AlN, vacancy–Y defect pair (v$_{\mathrm{Al}}$–Y$_{\mathrm{Al}}$), net magnetization 1 μB (q = -2), 0 μB (q = -3), metastable geometry for q = -2
functional: DD-r2SCAN
remark: such values missed their lab check
vertical emission energy if radiative (electron capture at charge -2): 2.48 eV
vertical photoionization energy (electron release from charge -3): 4.28 eV
vertical emission energy if radiative (hole capture at charge -3): 2.37 eV
vertical photoionization energy (hole release from charge -2): 4.17 eV

4H-SiC, interstitial Ag atom (Ag$_{\mathrm{i}}$), net magnetization 1 μB (q = +2), 0 μB (q = +1), metastable geometry for q = +1
functional: HISS
remark: such values missed their lab check
vertical emission energy if radiative (electron capture at charge +2): 2.49 eV
vertical photoionization energy (electron release from charge +1): 3.19 eV
vertical emission energy if radiative (hole capture at charge +1): 0.49 eV
vertical photoionization energy (hole release from charge +2): 1.19 eV

monoclinic HfO2 in P21/c, F on O's site, on the O site with 3 Hf neighbours at a mean 2.08 Å, net spin 1 μB at charge 0 and 0 μB at charge -1
functional: HISS
remark: a lower electronic state was found; the host also self-traps holes; such values missed their lab check
vertical emission energy if radiative (hole capture at charge -1): 5.53 eV

InGaZnO4 in P2/m, Tc on Ga's site, with its cations ordered, net spin 2 μB at charge +2 and 3 μB at charge +1
functional: DD-r2SCAN
remark: such values missed their lab check
vertical emission energy if radiative (electron capture at charge +2): 0.18 eV
vertical photoionization energy (electron release from charge +1): 3.06 eV
vertical emission energy if radiative (hole capture at charge +1): 1.02 eV
vertical photoionization energy (hole release from charge +2): 3.91 eV

GaN, substitutional Ge impurity at the N site (Ge$_{\mathrm{N}}$), net magnetization 1 μB (q = +4), 2 μB (q = +3), metastable geometry for q = +4
functional: DFT-r2SCAN
remark: it has rearranged away from the named sites; one charge is never the lowest (negative U); the same atoms are lower as another defect; the spin is unsure; a lower electronic state was found; one charge would lose its carrier to a band; such energies were too low in their lab check
vertical emission energy if radiative (electron capture at charge +4): 0.92 eV
vertical photoionization energy (hole release from charge +4): 1.45 eV

diamond cubic Si in Fd-3m, C on Si's site next to interstitial Cu, net spin 0 μB at charge +1 and 1 μB at charge 0
functional: DD-r2SCAN
remark: one charge is never the lowest (negative U); the pair isn't bound at some charges; such values missed their lab check
vertical emission energy if radiative (electron capture at charge +1): 0.20 eV
vertical photoionization energy (electron release from charge 0): 0.27 eV
vertical emission energy if radiative (hole capture at charge 0): 0.88 eV
vertical photoionization energy (hole release from charge +1): 0.95 eV

low quartz (SiO$_2$), interstitial Ag atom (Ag$_{\mathrm{i}}$), net magnetization 1 μB (q = 0), 0 μB (q = -1), metastable geometry for q = -1
functional: HISS
remark: one charge is never the lowest (negative U); such values missed their lab check
vertical emission energy if radiative (electron capture at charge 0): 0.72 eV
vertical photoionization energy (electron release from charge -1): 3.69 eV
vertical emission energy if radiative (hole capture at charge -1): 5.29 eV
vertical photoionization energy (hole release from charge 0): 8.25 eV

beta-Si$_3$N$_4$ in P6$_3$/m, no. 176, substitutional Cd impurity at the Si site (Cd$_{\mathrm{Si}}$), total magnetization (μB): 1 for q = +1, 2 for q = 0
functional: DFT-HSE06
remark: the spin is unsure; a lower electronic state was found; such energies were too low in their lab check
vertical emission energy if radiative (electron capture at charge +1): 1.67 eV
vertical photoionization energy (hole release from charge +1): 4.10 eV

beta-Ga$_2$O$_3$ in C2/m, no. 12, substitutional N impurity at the O site (N$_{\mathrm{O}}$), oxygen site having 3 gallium neighbours, mean distance 1.91 Å, excess of spin-up over spin-down worth 0 μB at charge +3 and 1 μB at charge +2, charge +3 relaxed to a metastable form
functional: DFT-HSE06
remark: one charge is never the lowest (negative U); a lower electronic state was found; such energies were too low in their lab check
vertical emission energy if radiative (electron capture at charge +3): 2.02 eV

monoclinic ZrO2 in P21/c, W on Zr's site, net spin 1 μB at charge +1 and 2 μB at charge 0
functional: DFT-r2SCAN
remark: such energies were too low in their lab check
vertical emission energy if radiative (electron capture at charge +1): 0.44 eV
vertical photoionization energy (electron release from charge 0): 2.14 eV